Calculated properties

We ran r2SCAN on the (100) facet of TiZrN (space group #31) (film 4.7 angstroms in thickness) and found that its density of states N(E) averaged over approximately EF ± 0.2 eV is 0.951 states/eV per atom.

When the (10-10) facet of ZnCu2IrSc4 (space group #166) (film 4.0 angstroms in thickness) is calculated with r2SCAN, the density of states N(E) averaged over approximately EF ± 0.2 eV is 0.926 states/eV per atom.

We ran r2SCAN on Cu2Al3 (space group P-3m1) and found that its density of states N(E) averaged over approximately EF ± 0.2 eV is 0.214 states/eV per atom.

We ran rVV10 on W2TaS3Se3 (space group #8) and found that its density of states N(E) averaged over approximately EF ± 0.2 eV is 0.349 states/eV per atom.

When the (11-20) facet of ZnNi2Co (space group #166) (film 7.5 angstroms in thickness) is calculated with HSE06 (remark: doubtful: the run may have ended in a false, metastable or unconverged electronic or spin state), the density of states N(E) averaged over approximately EF ± 0.2 eV is 0.261 states/eV per atom, the spin polarisation in the vicinity of the Fermi level is -4.93 % and the largest local spin magnetic moment μ_spin is 2.335 μ_B.

When the (11-20) facet of BiSnCuCo (space group #156) (film 8.1 angstroms in thickness) is calculated with PBEsol, the density of states N(E) averaged over approximately EF ± 0.2 eV is 0.868 states/eV per atom.

We ran r2SCAN+SOC on the (110) facet of AlZnRhIr (space group #216) (film 4.2 angstroms in thickness) and found that its density of states N(E) averaged over approximately EF ± 0.2 eV is 0.792 states/eV per atom.

When the (10-10) facet of Cu4BaAs2 (space group #166) (film 4.8 angstroms in thickness) is calculated with r2SCAN, the density of states N(E) averaged over approximately EF ± 0.2 eV is 0.578 states/eV per atom.

When CuCo (space group #166) is calculated with HSE06 (remark: doubtful: the cells may be in different spin or electronic states, so their differences needn't come from the stated change), the density of states N(E) averaged over approximately EF ± 0.2 eV is 0.338 states/eV per atom and the spin polarisation in the vicinity of the Fermi level is -35.13 %.

When the (100) surface of U2SbN2 (space group I4/mmm) (7.6 Å film) is calculated with PBEsol+D3(BJ)-ATM, the density of states N(E) averaged over approximately EF ± 0.2 eV is 1.462 states/eV per atom, the spin polarisation in the vicinity of the Fermi level is 60.02 % and the largest local spin magnetic moment μ_spin is 0.846 μ_B.

When a thin film exposing the (001) face of CoCr3 (film thickness ~8 Å, {110}-oriented with respect to the parent cubic axes, Cu in place of the outermost Co) is calculated with r2SCAN (remark: doubtful), the density of states N(E) averaged over approximately EF ± 0.2 eV is 0.764 states/eV per atom, the spin polarisation in the vicinity of the Fermi level is 26.15 % and the largest local spin magnetic moment μ_spin is 2.981 μ_B.

When the (001) facet of AgHf (space group #129) (film 19.6 angstroms in thickness) is calculated with HSE06, the density of states N(E) averaged over approximately EF ± 0.2 eV is 0.573 states/eV per atom.